DFT results

At the HSE06 hybrid DFT level, dysprosium chromate in I4₁/amd, No. 141 shows a heat of formation of -2.59 eV per atom. At the r2SCAN meta-GGA level, the (001) surface plane of TaPd in P4/nmm, No. 129 shows an E_vac − E_F of 4.87 eV. At the r2SCAN meta-GGA level, the (101) surface of W2AlSi3 in P4mm shows an E_surf of 2.48 J/m². According to HSE06 hybrid DFT, Al4CO4 in Cmc21 has a computed smallest valence-to-conduction band separation at the same k-point of 5.35 eV. At the r2SCAN meta-GGA level, YZnAsO in P4/nmm, No. 129 shows a heat of formation of -2.04 eV per atom. According to G0W0 with spin-orbit coupling, Mg₂NbN₃ in C2/c, No. 15 has a computed E_g of 2.01 eV. According to r2SCAN meta-GGA, Ho₂In in P6₃/mmc, No. 194 (remark: 4f moments left out; the magnetic order is undecided) has a largest site-resolved magnetic moment of 0.27 μB, a μ_0M of 0.11 T, a spin polarization ratio at the Fermi energy (absolute value) of 60 % and an energy of the lowest non-ferromagnetic order relative to the ferromagnetic state of 1 meV per magnetic atom. According to DFT (PBEsol), the (112) surface of TiNb2B4 in Immm has an E_surf of 3.36 J/m².